Calculated properties

| formula | space group | case | method | remark | ¹⁷O HFC principal value A_ii (lowest in magnitude) [MHz] | ¹⁷O HFC principal value A_ii (second largest in magnitude) [MHz] | largest-magnitude principal value of the ¹⁷O hyperfine tensor [MHz] | core-polarization contribution to the ¹⁷O isotropic hyperfine coupling constant [MHz] |
|---|---|---|---|---|---|---|---|---|
| beta-Ga2O3 | C2/m | Pd on Ga's site, charge 0, spin 1/2, on the Ga site with 6 O at a mean 2.00 Å, about C1 symmetry, nucleus: O with 3 Ga at 1.88 to 2.13 Å and 1 Pd at 2.00 Å, 2.0 Å from the atom with the most spin | HSE06 | - | -8.55 | -8.62 | -16.4 | 1.34 |
| baddeleyite-type HfO2 | - | rhodium substitutional on hafnium (Rh_Hf), charge +1, spin 1, about C1 symmetry, nucleus: O with 1 Rh at 1.84 Å and 2 Hf at 2.31 to 2.33 Å, 1.84 Å from the atom with the most spin | HSE06 | - | -10.1 | 18.5 | -62.8 | 31.1 |
| baddeleyite (ZrO2) | - | ruthenium substitutional on zirconium (Ru_Zr), charge -3, spin 1/2, about C1 symmetry, nucleus: O with 1 Ru at 1.98 Å and 2 Zr at 1.98 to 2.08 Å, 1.98 Å from the atom with the most spin | HSE06 | this charge is never the stable one | 6.79 | 8.42 | -20.1 | 6.20 |
| α-Al2O3 | - | ruthenium substitutional on aluminum (Ru_Al), charge -2, spin 1/2, about C1 symmetry, nucleus: O with 3 Al at 1.77 to 1.90 Å and 1 Ru at 2.10 Å, 2.1 Å from the atom with the most spin | HSE06 | this charge is never the stable one | -2.87 | -3.31 | -6.76 | 0.06 |
| ordered Hf0.5Zr0.5O2 | #7 | yttrium substitutional on zirconium paired with a vacancy on the oxygen sublattice (Y_Zr–V_O), polar orthorhombic phase, Hf and Zr in alternate (001) planes, charge 0, spin 1/2, on the O site with 1 Hf and 2 Zr at a mean 2.11 Å, about C1 symmetry, nucleus: O with 2 Hf at 2.08 to 2.16 Å, 1 Zr at 2.13 Å and 1 Y at 3.00 Å, 4.78 Å from the atom with the most spin | HSE06 | - | -4.84 | -4.87 | -15.0 | 2.44 |
| rock-salt MgO | - | gallium substitutional on magnesium (Ga_Mg), charge 0, spin 1/2, about Oh symmetry, nucleus: O with 6 Mg at 2.10 to 2.11 Å, 4.71 Å from the atom with the most spin, mean of 24 alike | HSE06 | this charge is never the stable one | -5.02 | -5.06 | -5.67 | -0.01 |
| bixbyite In2O3 | - | carbon substitutional on oxygen paired with interstitial hydrogen (C_O–H_i), charge 0, spin 1/2, about C1 symmetry, nucleus: O with 4 In at 2.15 to 2.24 Å, 2.94 Å from the atom with the most spin | HSE06 | this charge is never the stable one | -23.8 | -24.1 | -67.8 | 12.2 |